Computed values

r²SCAN predicts that Fe6InGaB (P-6) (no spin) has a mean atomic volume of 11.3 Å³ per atom.
mBEEF predicts that AlGaCu2S2Se2 (C2) has a computed band gap of 1.43 eV.
MACE-MPA-0 (machine-learned potential) gives Ga2Ir (C2/m) (remark: without LO-TO splitting) a highest phonon wavenumber at q = 0 (without LO–TO splitting) of 224 cm-1.
SevenNet-l3i5 (machine-learned potential) gives NpLi3Se4 (Fmmm) (remark: without LO-TO splitting) a highest phonon wavenumber at q = 0 (without LO–TO splitting) of 275 cm-1.